DFT results

At the PBEsol level, Cu5Ag in P4/mmm shows an electrical resistivity at 300 K of 2 μΩ·cm.
According to r2SCAN, NbGaBa2O6 in Fm-3m (remark: without LO-TO splitting) has a highest Γ-point phonon frequency of 769 cm-1.
According to HSE06, Sr3AsP in Pmmn has a density of 3.790 g/cc, a mean nearest-neighbour (NN) spacing of 3.048 Å, an a of 4.458 Å, a unit cell dimension b of 7.650 Å, a lattice constant c of 9.475 Å and an average of the 8 shortest interatomic distances from the P site of 3.366 Å.
At the HSE06 level, PbSiCSn in P3m1 (remark: without LO-TO splitting) shows a highest Γ-point phonon frequency of 828 cm-1.